Task: estimate the r2SCAN+rVV10 result for HfF<sub>4</sub> adsorption on OH- and H-covered Si(100)-2×1, one OH and one H per dimer, all OH on the same side of the row (molecular adsorption, coverage 0.85 nm⁻²).
Answer: distortion energy of the surface on adsorption 0.30 eV, adsorbate preparation energy 0.61 eV, ΔE<sub>int</sub> of the deformed adsorbate and slab -2.47 eV, nonlocal dispersion contribution to the adsorption energy -0.29 eV, ΔZPE of adsorption 0.02 eV and maximum adsorbate vibrational wavenumber (harmonic approximation) 661 cm-1

Task: estimate the r2SCAN+rVV10 result for HfCl<sub>4</sub> on 2×1-reconstructed Si<sub>0.5</sub>Ge<sub>0.5</sub>(100) with both atoms of each dimer capped by one H (molecular adsorption, coverage 0.82 nm⁻²) (remark: one random arrangement of the alloy).
Answer: distortion energy of the surface on adsorption 0.03 eV, adsorbate preparation energy 0.12 eV, ΔE<sub>int</sub> of the deformed adsorbate and slab -0.66 eV, nonlocal dispersion contribution to the adsorption energy -0.38 eV, ΔZPE of adsorption 0.01 eV and maximum adsorbate vibrational wavenumber (harmonic approximation) 385 cm-1

Q: What does r2SCAN+rVV10 give for H2S adsorbed on α-cristobalite SiO2(101) with 4.9 Cl per nm² (coverage 0.61 per nm², intact)?
A: The distortion energy of the surface on adsorption is 0.02 eV, the adsorbate preparation energy is 0.00 eV, the ΔE<sub>int</sub> of the deformed adsorbate and slab is -0.24 eV, the nonlocal dispersion contribution to the adsorption energy is -0.14 eV, the ΔZPE of adsorption is 0.05 eV and the maximum adsorbate vibrational wavenumber (harmonic approximation) is 2712 cm-1.

Q: What does r2SCAN+rVV10 give for Nb(OEt)5 adsorbed on hydroxylated α-Al2O3(0001), with 15.3 bridging OH per nm² (molecular adsorption, coverage 0.73 nm⁻²)?
A: The distortion energy of the surface on adsorption is 0.61 eV, the adsorbate preparation energy is 1.14 eV, the ΔE<sub>int</sub> of the deformed adsorbate and slab is -3.69 eV and the nonlocal dispersion contribution to the adsorption energy is -0.98 eV.

Task: estimate the r2SCAN+rVV10 result for EtOH adsorbed on Ru(0001), with a quarter layer of O in hcp hollows (2×2) (molecular adsorption, coverage 0.99 nm⁻²).
Answer: distortion energy of the surface on adsorption 0.05 eV, adsorbate preparation energy 0.04 eV, ΔE<sub>int</sub> of the deformed adsorbate and slab -1.32 eV and nonlocal dispersion contribution to the adsorption energy -0.34 eV

Task: estimate the r2SCAN+rVV10 result for (di-sec-butylamino)silane adsorbed on bare Cu(111) (molecular adsorption, coverage 1.14 nm⁻²).
Answer: distortion energy of the surface on adsorption 0.06 eV, adsorbate preparation energy 1.30 eV, ΔE<sub>int</sub> of the deformed adsorbate and slab -2.72 eV and nonlocal dispersion contribution to the adsorption energy -0.86 eV

Task: estimate the r2SCAN+rVV10 result for AlMe2Cl adsorbed on diamond(111), with one H on each top C atom (molecular adsorption, coverage 1.14 nm⁻²).
Answer: distortion energy of the surface on adsorption 0.00 eV, adsorbate preparation energy 0.02 eV, ΔE<sub>int</sub> of the deformed adsorbate and slab -0.47 eV and nonlocal dispersion contribution to the adsorption energy -0.32 eV

Q: What does r2SCAN+rVV10 give for MgCp2 adsorbed on β-Si3N4(0001) with 6.0 F and 6.0 NH per nm² (molecular adsorption, coverage 0.67 nm⁻²)?
A: The distortion energy of the surface on adsorption is 0.02 eV, the adsorbate preparation energy is 0.01 eV, the ΔE<sub>int</sub> of the deformed adsorbate and slab is -0.56 eV and the nonlocal dispersion contribution to the adsorption energy is -0.41 eV.

Task: estimate the r2SCAN+rVV10 result for OH/TiN(100), clean surface (molecular adsorption, coverage 0.86 nm⁻²).
Answer: distortion energy of the surface on adsorption 0.79 eV, adsorbate preparation energy 0.01 eV, ΔE<sub>int</sub> of the deformed adsorbate and slab -4.87 eV, nonlocal dispersion contribution to the adsorption energy -0.08 eV, ΔZPE of adsorption 0.10 eV and maximum adsorbate vibrational wavenumber (harmonic approximation) 3858 cm-1

Q: What does r2SCAN+rVV10 give for adsorbed AlCl3 on bare Ir(111) (adsorbed without dissociation, 0.98/nm²)?
A: The distortion energy of the surface on adsorption is 0.16 eV, the adsorbate preparation energy is 1.58 eV, the ΔE<sub>int</sub> of the deformed adsorbate and slab is -4.00 eV, the nonlocal dispersion contribution to the adsorption energy is -0.57 eV, the ΔZPE of adsorption is 0.02 eV and the maximum adsorbate vibrational wavenumber (harmonic approximation) is 540 cm-1.

Q: What does r2SCAN+rVV10 give for SiH<sub>4</sub>* on m-ZrO<sub>2</sub>(001) fluorinated with 7.5 bridging F per nm² (molecular adsorption, coverage 0.93 nm⁻²)?
A: The distortion energy of the surface on adsorption is 0.04 eV, the adsorbate preparation energy is 0.01 eV, the ΔE<sub>int</sub> of the deformed adsorbate and slab is -0.47 eV, the nonlocal dispersion contribution to the adsorption energy is -0.18 eV, the ΔZPE of adsorption is 0.05 eV and the maximum adsorbate vibrational wavenumber (harmonic approximation) is 2280 cm-1.

Q: What does r2SCAN+rVV10 give for CH<sub>4</sub> on the monoclinic HfO<sub>2</sub>(-111) facet, hydroxylated with 2.3 terminal and 2.3 bridging OH per nm² and carrying 2.3 H<sub>2</sub>O per nm² (molecular adsorption, coverage 0.76 nm⁻²)?
A: The distortion energy of the surface on adsorption is 0.01 eV, the adsorbate preparation energy is 0.00 eV, the ΔE<sub>int</sub> of the deformed adsorbate and slab is -0.25 eV, the nonlocal dispersion contribution to the adsorption energy is -0.14 eV, the ΔZPE of adsorption is 0.03 eV and the maximum adsorbate vibrational wavenumber (harmonic approximation) is 3150 cm-1.

Task: estimate the r2SCAN+rVV10 result for atomic Cl adsorbed on bare TaC(100) (coverage 0.78 per nm²).
Answer: distortion energy of the surface on adsorption 0.47 eV, ΔE<sub>int</sub> of the deformed adsorbate and slab -4.52 eV, nonlocal dispersion contribution to the adsorption energy -0.12 eV, ΔZPE of adsorption 0.03 eV and maximum adsorbate vibrational wavenumber (harmonic approximation) 302 cm-1

Task: estimate the r2SCAN+rVV10 result for ZnEt2 adsorbed on chlorinated rutile TiO2(110), with 2.6 terminal Cl and 2.6 bridging Cl per nm² (molecular adsorption, coverage 0.87 nm⁻²) (remark: at best metastable, as a reacted form is lower in r2SCAN+rVV10).
Answer: distortion energy of the surface on adsorption 0.25 eV, adsorbate preparation energy 0.21 eV, ΔE<sub>int</sub> of the deformed adsorbate and slab -1.53 eV and nonlocal dispersion contribution to the adsorption energy -0.53 eV

Task: estimate the r2SCAN+rVV10 result for Sn(NMe2)4 adsorbed on W(110), with half a layer of O in threefold hollows (2×1) (coverage 0.88 per nm², intact) (remark: at best metastable, as a reacted form is lower in r2SCAN+rVV10).
Answer: distortion energy of the surface on adsorption 0.62 eV, adsorbate preparation energy 1.19 eV, ΔE<sub>int</sub> of the deformed adsorbate and slab -4.42 eV and nonlocal dispersion contribution to the adsorption energy -1.34 eV

Q: What does r2SCAN+rVV10 give for EtOH adsorbed on hydroxylated β-Ga2O3(010), with 5.8 terminal OH and 5.8 bridging OH per nm² (molecular adsorption, coverage 0.73 nm⁻²)?
A: The distortion energy of the surface on adsorption is 0.35 eV, the adsorbate preparation energy is 0.05 eV, the ΔE<sub>int</sub> of the deformed adsorbate and slab is -1.52 eV and the nonlocal dispersion contribution to the adsorption energy is -0.31 eV.